* Ga2AlSb3 in P3m1, neutral Sb vacancy (next to 4 Ga), 24-atom cell, from the pure elements: PBEsol (remark: doubtful) E_f 2.6 eV
* cubic ordered Sn0.25Si0.75C in P-43m, neutral Si vacancy, 32 atoms per supercell, pure elements as reference: SevenNet-0 (machine-learned potential) E_f 7.9 eV
* α-Ge3N4, neutral N self-interstitial, 28-atom supercell, Ge-rich conditions: r²SCAN+rVV10 (remark: doubtful: it includes the strain energy of another functional's geometry) E_f 4.3 eV
* cubic Mo2TaW in Fm-3m, neutral Mo vacancy, 32 atoms per supercell, pure elements as reference: PBE (remark: doubtful: it includes the strain energy of another functional's geometry) E_f 3.3 eV